Within r2SCAN, GdPdAuIn in P4/nmm is found to have a calculated E_gap of 0.00 eV.